Calculated properties

Within r²SCAN+U, monoclinic Ca2FeRhO6 (#14) is found to have a bulk modulus K of 170 GPa.